DFT results

crystal  symmetry  method  result
monoclinic K$_{2}$NaNpF$_{6}$  #14  r2SCAN+U  modulus of the Np atomic spin moment with SO coupling 3.31 μB; net spin magnetisation including spin-orbit coupling 3.89 μB per formula unit
monoclinic TaRhSi  #11  r2SCAN meta-GGA  unscreened Drude plasma energy 1.96 eV; unscreened plasma energy (minimum over polarisation directions) 1.29 eV; lowest plasmon frequency 22.07 eV; solar absorptance α$_{s}$ (opaque) 46 %; daylight transmittance of a 10 nm film 16 %; energy width ΔE of the hyperbolic window 0.00 eV
trigonal BaScIrO$_{6}$  #149  r2SCAN meta-GGA  distance to the convex hull 102 meV atom⁻¹; cohesion energy 5.43 eV/atom; volumetric mass density 5.56 g/cm^3; formation energy with SOC -2.087 eV/atom
triclinic C$_{15}$H$_{12}$N$_{6}$OPbS$_{2}$  #2  r2SCAN+rVV10  N–H nearest-neighbor distance 1.04 Å; C–H nearest-neighbor distance 1.08 Å; C–N nearest-neighbor distance 1.18 Å; C–O nearest-neighbor distance 1.24 Å; nearest-neighbour spacing d(C–C) 1.39 Å; C–S nearest-neighbor distance 1.62 Å
orthorhombic LuO(NO$_{3}$)  #39  r2SCAN+rVV10  shear modulus of elasticity 31.8 GPa; E 78.3 GPa; Poisson's ratio (μ) 0.23; volumetric mass density 6.05 g/cm^3; bulk modulus 34.3 GPa; A^U 2.6
trigonal Cs$_{3}$RbNa$_{2}$Bi$_{2}$  #156  r2SCAN+rVV10 shifted to the HSE06 gap  refractive index in the long-wavelength limit 2.79; clamped-ion dielectric permittivity ε(∞) 7.81; n at 589 nm 2.98; static electronic birefringence 0.173; birefringence at 589 nm 0.530; photon energy at which the direct absorption coefficient reaches 1 μm⁻¹ 0.83 eV
CaIn2Ga  P4/mmm  r2SCAN meta-GGA  electronic density of states at the Fermi level N(E$_{F}$) 0.39 per eV per atom
hexagonal AlSe  #186  r2SCAN+rVV10  B/G ratio 1.68; longitudinal wave velocity 3.97 km/s; transverse acoustic velocity 2.29 km/s; average acoustic velocity 2.54 km/s; Debye temperature (Θ$_{D}$) 259 K; minimum lattice thermal conductivity 0.56 W/(m·K)
MgPd2Si  Pnma  r2SCAN meta-GGA  Re(ε) at 633 nm -4.6; imaginary part of the relative permittivity at 633 nm 17
hexagonal CaMgIn  #189  r2SCAN meta-GGA  avg. Bader vol. (Ca) 15.9 Å^3; avg. Bader vol. (Mg) 11.9 Å^3; avg. Bader vol. (In) 52.9 Å^3
Ca2Cu7Ga  P-4m2  r2SCAN meta-GGA  calculated bandgap 0.00 eV
monoclinic ScWN$_{3}$  #11  r2SCAN meta-GGA  bulk modulus 101 GPa